bare Rh(111), surface Rh atom (bonded to 9 Rh, and to Cl of the adsorbate; level with the adsorbate-free surface's top heavy atom; one of 3 alike) beside the adsorbed product of the step HfCl4 → HfCl3* + Cl*, coverage 1.01 per nm² by r²SCAN on r²SCAN+rVV10 geometries (remark: the product may have lower forms) => Bader atomic charge q(Rh) in the electronic ground state 0.07 e, QTAIM charge of Rh in the presence of the core hole, including the hole's charge -0.06 e, range of initial-state Rh 3d5/2 core-level shifts among like atoms (max − min) 0.05 eV